Computed values

optB88-vdW predicts that Ti2Hg3Rb2S8 in P-1, no. 2 (lattice fixed to that of Rb2Hg3Sn2S8) has a calculated band-gap energy of 1.74 eV.

GGA-PBEsol predicts that Ta4Sc5S in I4/mmm, no. 139 has an elastic stiffness c44 of 46.48 GPa, a ν (Hill average) of 0.278, a v_L (polycrystal) of 4.417 km/s, a polycrystalline transverse sound velocity of 2.448 km/s and an elastic Debye temperature θ_D of 297.9 K.